compound, space group, system, theory, remark, surface energy per unit area [J/m2]
GePdY2, P21/m, "(0 0 1) surface, film thickness 14.5 Å", optB88-vdW, doubtful: it includes the strain energy of another functional's geometry, 1.4
GaMg2, R32, "(10-10) surface, film thickness 6.2 Å", AM05, doubtful: it includes the strain energy of another functional's geometry, 0.8
Ni2Si2Y3, Immm, "(0 1 0) surface, film thickness 6.1 Å", MACE-MPA-0 (machine-learned potential), -, 1.4
AgAu2CuSn2, Immm, "(1 0 0) surface, film thickness 4.0 Å", PET-OMat-S (machine-learned potential), -, 0.6
Au2LaMgZn2, P-3m1, "(11-20) surface, film thickness 8.9 Å", r2SCAN meta-GGA, -, 1.1
HfGe2, Cmcm, "(100) surface, 3.8 Å film", PET-OMat-S (machine-learned potential), -, 1.4
Au8Sn, I4/mmm, "(0 0 1) surface, film thickness 4.1 Å", r2SCAN meta-GGA, -, 0.9
Zr2Pd2AlSb, I-42d, "(110) surface, 4.4 Å film", SevenNet-l3i5 (machine-learned potential), -, 1.3
AsMo, P-6m2, "(11-20) surface, film thickness 6.6 Å", rMS-RPBEl, doubtful: it includes the strain energy of another functional's geometry, 1.8
Ba2MgF6, P-3m1, "(10-10) surface, 9.9 Å film", HSE06 hybrid DFT, -, 0.6
AgF4La, P4/mmm, "(1 0 1) surface, film thickness 9.9 Å", PET-MAD-S 1.6 (machine-learned potential), -, 0.5
Ge2NbO6Y, Amm2, "(0 1 0) surface, film thickness 12.4 Å", DFT-LDA, doubtful: it includes the strain energy of another functional's geometry, 0.8
Mg2Rh2Zn, P4/mbm, "(1 0 1) surface, film thickness 13.2 Å", HSE12s, doubtful: it includes the strain energy of another functional's geometry, 1.7
CuIr8, I4/mmm, "(1 0 0) surface, film thickness 4.0 Å", HSE06 hybrid DFT, doubtful: it includes the strain energy of another functional's geometry, 3.0
TiFeIrGa, F-43m, "(110) surface, 10.5 Å film", MACE-MPA-0 (machine-learned potential), -, 1.9
CoNbRu, P63/mmc, "(10-10) surface, film thickness 14.5 Å", r2SCAN meta-GGA, doubtful, 2.4
AgClCs2, Cmcm, "(0 0 1) surface, film thickness 4.9 Å", HSE06 hybrid DFT, doubtful: it includes the strain energy of another functional's geometry, 0.1
Au3In2Pd4, C2/m, "(0 0 1) surface, film thickness 8.3 Å", HSE06 hybrid DFT, doubtful: it includes the strain energy of another functional's geometry, 1.2
Mn2Ag2AsS6, C2/m, "(110) surface, 10.1 Å film", r2SCAN meta-GGA, not the ground state; doubtful: it includes the strain energy of another functional's geometry, 0.3
AuFe2Zr3, P4/mmm, "(1 0 1) surface, film thickness 5.9 Å", HSE06 hybrid DFT, doubtful: it includes the strain energy of another functional's geometry, 1.6
ordered In0.25Ga0.5Al0.25P, P3m1, "(11-20) surface, film thickness 9.8 Å", BLYP+D3(BJ), doubtful: it includes the strain energy of another functional's geometry, 1.0
AuCNb2, R3m, "(11-20) surface, film thickness 4.7 Å", DFT (PBEsol), -, 2.5
CaCs4F5, I4/m, "(0 0 1) surface, film thickness 9.0 Å", r2SCAN+SOC, -, 0.2
Ag3Au4Pd, I4/mmm, "(1 0 0) surface, film thickness 4.0 Å", HSE12s, doubtful: it includes the strain energy of another functional's geometry, 1.0